Calculated properties

DFT (PBEsol) predicts that a perfect crystal of fcc Cu (pulled normal to (210) at 0 K with the lateral lattice held and no shear, in its smallest cell, which allows no slip) (remark: not checked against measurements) has an ideal tensile strength (the highest normal stress) of 23.6 GPa.
PBEsol on r2SCAN geometries gives diffusion of interstitial lithium in cubic TaC (tantalum(IV) carbide) (Fm-3m, cubic) (remark: not checked against measurements) a migration barrier (in all three dimensions) of 1.94 eV and a solution energy at the highest saddle (against bulk Li) of 6.38 eV.
r2SCAN+rVV10 predicts that the reaction O-H* + MoO2Cl2 → O-MoO2Cl* + HCl at a full inhibitor layer of (dimethylamino)trimethylsilane (bound by SiMe3(NMe2) + H* → SiC3H9* + C2H7N; 2.7 per nm²) on a-WO3 surface (4.1 OH nm⁻²) representing the native oxide of tungsten (1.46 nm² periodic slab model) (remark: not checked against measurements; from a constrained structure, not a true saddle; one patch of a glass that a learned potential made; the products lie above the transition state) has a transition-state energy (relative to the separated reactants) of 0.89 eV and a shift of the transition-state energy by the inhibitor (inhibited less uninhibited surface, each at its best site) of 1.18 eV.
HSE06 on r2SCAN geometries gives an O atom (bonded to 2 In, 1 Ga and 1 Zn; to 2 In and 1 Ga without the defect; 3.20 Å from the defect) at interstitial H (charge -1; as H on metal; nearest metals In at 1.8 Å, In at 1.9 Å, Ga at 3.1 Å, Ga at 3.2 Å and Zn at 3.4 Å) in InGaZnO4 in the amorphous phase (remark: such values missed their lab check; a learned potential made the glass; usually not the lowest form at this charge; includes a lasting rearrangement of the glass) a quadrupole coupling C_Q of ¹⁷O of 5.15 MHz.
HSE06 ΔSCF on r2SCAN geometries gives a native arsenic interstitial in zinc-blende gallium monoarsenide (F-43m, cubic) (charge +1, atom: Ga with 3 As at 2.30 to 2.37 Å, 2.3 Å from the defect) (remark: such values missed their lab check, which had only other elements; one k-point can split like atoms by about 0.3 eV) a core-level Ga 2p binding-energy shift (relative to the perfect crystal) of 0.51 eV.
ωB97M-V//ωB97X-D3(BJ) predicts that the gas-phase dissociation SnMe3(OSiH3) → SnMe3 + SiH3O (remark: not checked against measurements) has a bond dissociation energy at 0 K of 4.37 eV.
ωB97X-D3(BJ) gives gaseous Ti(CF3)(OMe)3 (name: trimethoxo(trifluoromethyl)titanium) a zero-point energy of 3.800 eV.
DFT (PBEsol) predicts that atomic Ti adsorbed on the Si/Ti-terminated (10-10) facet of Ti5Si3 (structure type Mn5Si3) (without reconstruction, thermodynamically most stable termination) (remark: not checked against measurements; uses lower magnetic states in which it wasn't relaxed) has an effective formation energy (against the bulk, stoichiometric crystal at 300 °C) of 0.46 eV.
r2SCAN ΔSCF on r2SCAN+rVV10 geometries predicts that a Mo atom (in ClMoO; bonded to O and Cl, and to 2 Ru of the surface) of reacted MoOCl4 (split into ClMoO (on Ru) and 3 × Cl (on Ru)) on bare Ru(0001) surface (at a coverage of 0.99/nm²) (remark: not checked against measurements; other products may be lower; less sure for a transition metal in a compound) has a core-level Mo 3d5/2 binding-energy shift (relative to Mo bonded to O and 4 Cl in gaseous MoOCl4, after adding the adsorbate-free surface's work function) of -6.40 eV, an initial-state part of the Mo 3d5/2 shift (relative to Mo bonded to O and 4 Cl in gaseous MoOCl4, after adding the adsorbate-free surface's work function) of -3.10 eV and a final-state (screening) part of the Mo 3d5/2 shift (relative to Mo bonded to O and 4 Cl in gaseous MoOCl4, after adding the adsorbate-free surface's work function) of -3.30 eV.
DFT (r2SCAN) gives an In atom (bonded to 6 O at 2.13 to 2.22 Å) in a-In-Ga-O (cation ratio In:Ga = 3:1) (non-defective cell, melt-quench realization 4) (remark: such values missed their lab check, which had only other elements; a learned potential made the glass) a quadrupole coupling C_Q of ¹¹⁵In of 72 MHz and a field-gradient asymmetry η of 0.67.
r2SCAN+rVV10 gives the band of the Si-H stretch of SiH bonded to three Si (one mode per cell) at the reacting site before the step Si-H* + Hf(NEtMe)4 → Si-NEtMe* + HfH(NEtMe)3 on Si(100)-(2×1)-H phase with all dimers doubly occupied as H–Si–Si–H (slab model with a cell area of 1.2 nm²) (remark: not checked against measurements; this method's intensities are noisy on Si and Ge, and weak ones by twofold or more) an infrared intensity (per cell, field normal to the surface) of 17 km/mol.
HSE06-D3(BJ) on r2SCAN+rVV10 geometries predicts that an antiparallel bilayer of PtS2 on GaS sliding from AbbA BaC to AbbA CbA stacking (sites lettered from the bottom, anions in capitals, strained to a common lattice) (remark: not checked against measurements) has a change in the electrostatic potential step (vacuum above minus below) of -79.0 mV and a switchable 2D polarization (half the magnitude of the change in the vertical dipole per area) of 0.350 pC/m.
ωB97M-V//ωB97X-D3(BJ) predicts that the gas-phase ligand exchange MoHCp(CO)3 + AlH3 → MoH2(CO)3 + AlH2Cp (remark: not checked against measurements; a species has a lower, rearranged form) has a reaction enthalpy at 298 K of 248.2 kJ/mol, a Gibbs energy of reaction at 100 °C and 1 bar of 229.2 kJ/mol, a Gibbs energy of reaction at 200 °C and 1 bar of 224.1 kJ/mol, a Gibbs energy of reaction at 300 °C and 1 bar of 219.0 kJ/mol and a Gibbs energy of reaction at 400 °C and 1 bar of 213.9 kJ/mol.
DFT (r2SCAN) gives an O vacancy with 2 N in place of 2 O beside it near the interface of amorphous HfO2 on amorphous InGa3Zn2O8 (within non-crystalline HfO2, 0.2 Å from interface no. 1) (remark: one site in one model; one charge is only metastable; the glass itself may hold the carrier; includes a wider rearrangement of the stack; the defect moves or rebonds away from this site; the same calculation in HSE06 missed its lab check) a transition level above valence band of amorphous InGa3Zn2O8 (+3/+2) of 1.78 eV.
rev-vdW-DF2 gives monolayer CdBr2 on monolayer InSe (parallel, AbbA CaB stacking) (stacking listed bottom to top, anions in uppercase, layers strained to a common in-plane lattice constant) (remark: not checked against measurements) a valence band maximum relative to the vacuum above of -6.078 eV and a conduction band minimum relative to the vacuum above of -4.659 eV.
PBEsol + Boltzmann transport with a constant relaxation time gives tetragonal KNb4O5F (P4/mmm, tetragonal) (geometry optimized at the r²SCAN level) (remark: the same calculation in r2SCAN missed its lab check on Hall coefficients for a constant mean free path; a component's sign depends on the scattering that is assumed; so anisotropic that a polycrystal's value can lie far from the mean) an ordinary weak-field Hall coefficient at 295 K (negative if electron-like) (field along a) of -6.84 ×10⁻¹⁰ m³/C, an ordinary weak-field Hall coefficient at 295 K (negative if electron-like) (field along c) of 0.811 ×10⁻¹⁰ m³/C and an ordinary weak-field Hall coefficient at 295 K (negative if electron-like) (averaged over directions) of -4.29 ×10⁻¹⁰ m³/C.